Calculations on a neutral vacant N site (VN) in AlZr<sub>3</sub>N<sub>2</sub> (space group P6<sub>3</sub>/mmc, hexagonal) with DFT-r2SCAN yield a change in net spin moment caused by a single vacancy of 0.00 μ_B. Calculations on a neutral vacant Sc site (VSc) in MnSc<sub>2</sub>O<sub>4</sub> (space group Fd-3m, cubic) with DFT-r2SCAN yield a change in net spin moment caused by a single vacancy of 1 μ_B. Calculations on a neutral vacancy on the Si sublattice in Ba1 Hf1 O9 Si3 (space group P-6c2) with r²SCAN0 yield a change in net spin moment caused by a single vacancy of 0.00 μ_B. With DFT-r2SCAN, we obtain for a neutral vacant N site (VN) in TiMoN<sub>2</sub> (space group P-6m2, hexagonal) a change in net spin moment caused by a single vacancy of 0.00 μ_B. Calculations on a neutral Ge vacancy in CaGeI4 (space group C2/m) with r²SCAN+rVV10 yield a change in net spin moment caused by a single vacancy of 1.97 μ_B. With DFT-r2SCAN, we obtain for a neutral vacant N site (VN) in Ca<sub>3</sub>BN<sub>3</sub> (space group P4/mmm, tetragonal) a change in net spin moment caused by a single vacancy of 0.00 μ_B. Calculations on a neutral vacant N site (VN) in Sc<sub>2</sub>HfTaN<sub>4</sub> (space group P-6m2, hexagonal) with DFT-r2SCAN yield a change in net spin moment caused by a single vacancy of -2.94 μ_B. Calculations on a neutral vacant C site (VC) in Ta<sub>4</sub>AlC<sub>3</sub> MAX phase with DFT-r2SCAN yield a change in net spin moment caused by a single vacancy of 0.00 μ_B. Calculations on a neutral Fe vacancy in Mn2Fe5Al (space group P4/mmm) with DFT-r2SCAN yield a change in net spin moment caused by a single vacancy of -1.87 μ_B. Calculations on a neutral vacant La site (VLa) in La<sub>2</sub>GdO<sub>3</sub> (space group P-3m1, trigonal) with DFT-r2SCAN yield a change in net spin moment caused by a single vacancy of 0.00 μ_B. Calculations on a neutral vacant Al site (VAl) in In<sub>3</sub>AlSb<sub>4</sub> (space group P-43m, cubic) with r²SCAN+rVV10 yield a change in net spin moment caused by a single vacancy of 0.00 μ_B. Calculations on a neutral vacant Te site (VTe) in Cu<sub>2</sub>ZnSnTe<sub>2</sub>Se<sub>2</sub> (space group C2, monoclinic) with r²SCAN+rVV10 yield a change in net spin moment caused by a single vacancy of 0.00 μ_B.